{"compound": "amorphous InGaZnO4 (a-InGaZnO4)", "system": "O atom (neighbours Ga at 1.85 Å (which has 4 O), In at 2.19 Å (6 O), In at 2.23 Å (6 O), In at 2.63 Å (6 O); 3.93 Å from the defect) at an O vacancy (charge +2; the missing O was bonded to 2 Ga and 1 Zn; nearest metals Ga at 2.3 Å, Zn at 2.4 Å, Ga at 2.4 Å, Ga at 3.1 Å and In at 3.5 Å), 1 eV smearing, energy calibration from the experimental ZnO peak position", "method": "r2SCAN with half a core hole", "remark": "such values missed their lab check; a learned potential made the glass", "onset of the O K-edge absorption (where the cross-section reaches 0.25 Mb) [eV]": 531.89, "centroid of the O K-edge absorption (over 528 to 548 eV) [eV]": 538.53, "peak energy of the O K-edge absorption (1st of 5 peaks) [eV]": 533.7, "peak energy of the O K-edge absorption (2nd of 5 peaks) [eV]": 536.1, "peak energy of the O K-edge absorption (3rd of 5 peaks) [eV]": 539.0, "peak energy of the O K-edge absorption (4th of 5 peaks) [eV]": 541.0}